Task: estimate the SevenNet-l3i5+D3(BJ) (machine-learned potential) result for CO (space group Pnma, #62) (remark: doubtful: it relaxed to a cell whose proportions differ from the given one's by over 8%).
Answer: average volume per atom 22.5 A^3/atom

Q: What does HSEsol give for TiV3NiZn (space group I4/mmm) (remark: doubtful: the cell and its end members may not have kept one structure)?
A: The energy of mixing ΔE_mix (reference states: Ti4NiZn and V4NiZn, both in space group P4/mmm) is 62.31 meV per atom.

Q: What does r²SCAN give for Sc3Cu2Zn (space group P4/mmm, #123) (+0.5% uniaxial deformation along [110])?
A: The average transverse strain is -0.138 %.

Task: estimate the PBEsol result for RbNaZn2P2 (space group P-3m1).
Answer: compression modulus 43 GPa

Task: estimate the PET-OMat-S (machine-learned potential) result for La2RuTe (space group R-3m).
Answer: compression modulus 59 GPa

Q: What does PET-OMat-S (machine-learned potential) give for TaNi (space group P4/mmm, #123)?
A: The elastic tensor component C11 is 299.0 GPa, the elastic tensor component C12 is 128.4 GPa, the elastic tensor component C13 is 131.6 GPa, the elastic tensor component C33 is 288.0 GPa and the elastic tensor component C44 is 102.1 GPa.

Q: What does PBEsol give for La4Se3SCl4 (space group Pm, #6) (-1.2% biaxial strain parallel to (001))?
A: The ΔE vs. the undeformed cell is 2.696 meV per atom and the average in-plane stress (σ_xx + σ_yy)/2 (tensile > 0) is -1.531 GPa.

Task: estimate the PBEsol result for MgRh2Al (space group P4/mmm, #123).
Answer: average volume per atom 13.7 A^3/atom

Q: What does r²SCAN give for RbKMgH4 (space group I4mm, #107)?
A: The lattice parameter a is 4.080 Å, the unit-cell edge length c is 13.91 Å, the ρ is 2.193 g cm⁻³, the nearest-neighbor distance averaged over all atoms is 2.247 Å, the shortest bond length from Rb to its first coordination sphere is 2.885 Å and the longest Rb bond length in the first coordination shell is 2.915 Å.

Q: What does PET-OMat-S (machine-learned potential) give for LaZn3Si (space group I4mm, #107)?
A: The G_VRH is 52.20 GPa, the Hill Young's modulus E_H is 127.6 GPa, the elastic tensor component C11 is 138.9 GPa, the elastic tensor component C12 is 42.28 GPa, the elastic tensor component C13 is 51.75 GPa and the elastic tensor component C33 is 121.2 GPa.

Task: estimate the HSE06 result for Ba2Ca2Au4As3P (space group Cm, #8).
Answer: average volume per atom 24.4 A^3/atom

Q: What does LDA give for Hf2RhAu3 (space group P4mm)?
A: The electronic density of states near the Fermi level (within about 0.2 eV) is 0.456 states/eV per atom.

Task: estimate the r2SCAN+D3(BJ) result for ScBiSb2Se2Te4 (space group Pm, #6).
Answer: calculated direct gap E_g,dir 1.002 eV

Q: What does MACE-MPA-0 (machine-learned potential) give for Co2HfGa (space group P4/mmm, #123) (-1.5% biaxial strain parallel to (001))?
A: The lowest zone-center optical phonon frequency (negative if imaginary) is 104.7 1/cm.

Q: What does r²SCAN give for Ba-I (+3% biaxial strain parallel to (001), zero out-of-plane strain)?
A: The bulk resistivity × MFP, basal plane is 28.08 10⁻¹⁶ Ω m², the c-axis resistivity scaling figure of merit (ρ_0λ) is 29.75 10⁻¹⁶ Ω m², the ΔE vs. the undeformed cell is 6.289 meV per atom and the average in-plane stress (σ_xx + σ_yy)/2 (tensile > 0) is 0.501 GPa.

Task: estimate the HSE06 result for Ni3Zn (space group Pm-3m, #221).
Answer: electronic density of states near the Fermi level (within about 0.2 eV) 0.422 states/eV per atom, spin polarization ratio near the Fermi energy -58.22 % and maximum atom-resolved spin moment 0.593 Bohr magnetons

Task: estimate the r²SCAN result for TaNb3Mo4 (space group Pmmm) (+0.8% uniaxial strain along [010]).
Answer: electronic density of states near the Fermi level (within about 0.2 eV) 0.597 states/eV per atom, ΔE vs. the undeformed cell 0.681 meV per atom and uniaxial stress (+ tensile, − compressive) 1.508 GPa

Q: What does r²SCAN give for BaSr3Ag4P2As2 (space group Cm, #8)?
A: The hole effective mass (harmonic mean over directions) is 0.075 m₀, the max. Γ phonon freq. (computed cell) is 268.2 1/cm and the energy of mixing ΔE_mix (reference states: Sr2Ag2PAs and Ba2Ag2PAs, both in space group P-6m2) is 5.050 meV per atom.

Task: estimate the HSE06 result for CaLa2Te3 (space group P-3m1).
Answer: compression modulus 50 GPa

Q: What does HSE12s give for α-quartz GeO2 (-1.6% uniaxial deformation along [1-100])?
A: The calculated band-gap energy is 5.91 eV.
Measurements on unstrained GeO2 (hexagonal, quartz type, P3121) find a band gap of 6.6 eV.

Task: estimate the r2SCAN-L result for RuTeF (space group P3m1, #156) (remark: doubtful: it includes the strain energy of another functional's geometry).
Answer: heat of formation -0.64 eV/atom

Q: What does rVV10 give for Hf4N4At3Br (space group Fmm2)?
A: The CBM effective mass is 0.43 m₀.

Task: estimate the optB88-vdW result for TiRuGa (space group Imma, #74) (remark: doubtful: it includes the strain energy of another functional's geometry).
Answer: heat of formation -0.32 eV/atom

Task: estimate the HSE06 result for SrMoF6 (space group P312, #149) (-0.8% biaxial strain parallel to (11-20)).
Answer: lowest zone-center optical phonon frequency (negative if imaginary) 59.41 1/cm

Q: What does PBEsol give for Rb2PtS2 (space group Immm, #71)?
A: The lowest zone-center optical phonon frequency (negative if imaginary) is 59.40 1/cm, the mean high-frequency relative permittivity is 5.550 and the polarization-averaged long-wavelength refractive index is 2.356.

Q: What does GAM give for LiRuF6 (space group P312, #149)?
A: The heat of formation is -2.10 eV/atom.

Q: What does mBEEF give for Y2AgCu3 (space group P4mm, #99)?
A: The electronic density of states near the Fermi level (within about 0.2 eV) is 0.383 states/eV per atom.

Q: What does PET-OMat-S (machine-learned potential) give for Ti2TaMoC4 (space group P2/m, #10)?
A: The heat of formation is -0.65 eV/atom.

Task: estimate the evGW0@r2SCAN result for In2Ga2AlAs5 (space group R3m, #160).
Answer: calculated band-gap energy 0.95 eV

Q: What does HSE06 give for Ga2In2AlN5 (space group R-3m, #166)?
A: The lowest zone-center optical phonon frequency (negative if imaginary) is 87.11 1/cm.

Q: What does r²SCAN give for YCu2Pb (space group Fm-3m, #225)?
A: The average volume per atom is 18.9 A^3/atom.

Q: What does r²SCAN give for Mg2Be3S2Se3 (space group R3m, #160)?
A: The ρ is 3.231 g cm⁻³, the nearest-neighbor distance averaged over all atoms is 2.255 Å, the lattice parameter a is 3.769 Å, the unit-cell edge length c is 47.20 Å and the average distance from the Be site to its 4 nearest neighbors is 2.257 Å.